Relaxed structures from a DFT study of these cases:
- TiBr4 adsorbed on bare TiN(100)
- the reaction TiBr4 → TiBr3* + Br* on bare TiN(100)

They can include metastable forms and reference structures, such as a clean host or a free molecule. Learned potentials proposed many of the starting structures, and made any amorphous part.

A slab (Br4N52Ti53), relaxed in r2SCAN+rVV10 with the first 52 atoms held:
109
Lattice="10.77 0 0 0 10.77 0 0 0 25" pbc="T T F"
N 0 0 6
Ti 2.071 0.414 6
N 4.142 0.828 6
Ti 6.214 1.243 6
N 8.285 1.657 6
Ti 10.356 2.071 6
N 1.657 2.485 6
Ti 3.728 2.9 6
N 5.799 3.314 6
Ti 7.87 3.728 6
N 9.942 4.142 6
Ti 1.243 4.557 6
N 3.314 4.971 6
Ti 5.385 5.385 6
N 7.456 5.799 6
Ti 9.527 6.214 6
N 0.828 6.628 6
Ti 2.9 7.042 6
N 4.971 7.456 6
Ti 7.042 7.87 6
N 9.113 8.285 6
Ti 0.414 8.699 6
N 2.485 9.113 6
Ti 4.557 9.527 6
N 6.628 9.942 6
Ti 8.699 10.356 6
Ti 0 0 8.112
N 2.071 0.414 8.112
Ti 4.142 0.828 8.112
N 6.214 1.243 8.112
Ti 8.285 1.657 8.112
N 10.356 2.071 8.112
Ti 1.657 2.485 8.112
N 3.728 2.9 8.112
Ti 5.799 3.314 8.112
N 7.87 3.728 8.112
Ti 9.942 4.142 8.112
N 1.243 4.557 8.112
Ti 3.314 4.971 8.112
N 5.385 5.385 8.112
Ti 7.456 5.799 8.112
N 9.527 6.214 8.112
Ti 0.828 6.628 8.112
N 2.9 7.042 8.112
Ti 4.971 7.456 8.112
N 7.042 7.87 8.112
Ti 9.113 8.285 8.112
N 0.414 8.699 8.112
Ti 2.485 9.113 8.112
N 4.557 9.527 8.112
Ti 6.628 9.942 8.112
N 8.699 10.356 8.112
Ti 2.05 0.411 10.222
N 4.144 0.829 10.24
Ti 6.247 1.224 10.226
Ti 10.339 2.037 10.226
N 1.654 2.483 10.238
Ti 3.735 2.902 10.22
N 5.802 3.311 10.239
Ti 7.873 3.707 10.223
N 9.943 4.14 10.24
Ti 1.246 4.549 10.22
N 3.315 4.971 10.233
Ti 5.383 5.392 10.22
N 7.456 5.802 10.24
Ti 9.523 6.236 10.222
N 0.825 6.63 10.238
Ti 2.892 7.039 10.22
N 4.974 7.459 10.239
Ti 7.06 7.904 10.226
Ti 0.38 8.716 10.225
N 2.483 9.112 10.24
Ti 4.579 9.531 10.222
N 8.289 1.648 10.269
N 9.109 8.295 10.269
N 6.638 9.945 10.269
N 10.76 10.765 10.269
Ti 8.698 10.356 10.455
Ti 4.129 0.841 12.228
Ti 1.665 2.502 12.231
Ti 5.781 3.322 12.232
Ti 9.954 4.156 12.228
Ti 3.314 4.971 12.233
Ti 7.444 5.786 12.227
Ti 0.846 6.621 12.231
Ti 4.964 7.439 12.232
Ti 2.499 9.1 12.228
N 2.106 0.422 12.327
N 6.188 1.261 12.33
N 10.374 2.097 12.329
N 7.862 3.764 12.327
N 9.536 6.178 12.327
N 7.024 7.845 12.33
N 0.44 8.681 12.329
N 4.521 9.519 12.327
Ti 0.073 0.008 12.381
Ti 8.275 1.731 12.381
N 3.727 2.904 12.383
N 1.246 4.557 12.382
N 5.381 5.384 12.382
N 2.901 7.038 12.383
Ti 9.122 8.211 12.381
Ti 6.555 9.931 12.381
N 8.699 10.356 12.522
Ti 8.7 10.356 14.48
Br 0.363 0.069 15.021
Br 8.217 2.019 15.021
Br 9.183 7.922 15.021
Br 6.267 9.872 15.021
